Crystal & Space group & Method & Mean atomic volume [Å³ per atom] \\
\hline
Cs$_{2}$LiPO$_{4}$ & Cmc2$_{1}$, No. 36 & r2SCAN meta-GGA & 18 \\